C7H5I2NO2 (space group P-1) by rVV10 -> formation energy -0.20 eV/atom
Au1 Fe4 Mo1 (space group F-43m) by TM (remark: doubtful: it includes the strain energy of another functional's geometry) -> formation energy 0.06 eV/atom
Al3 Mn4 Ta1 (space group P4/mmm) by GGA-PBEsol -> formation energy -0.22 eV/atom
Co1 Cu1 La2 O6 (space group R-3) by GGA-PBEsol -> formation energy -2.27 eV/atom
F2 H1 Tl1 (space group R-3m) by LDA -> formation energy -1.81 eV/atom
BaAg2ZnPb (space group Imm2) by WC (remark: doubtful: it includes the strain energy of another functional's geometry) -> formation energy -0.23 eV/atom
Ba2 Hf3 O9 Sr1 (space group Cmmm) by SevenNet-l3i5 (machine-learned potential) -> formation energy -3.38 eV/atom
Al1 Ir4 Nb2 Ti1 (space group R-3m) by GGA-PBEsol -> formation energy -0.56 eV/atom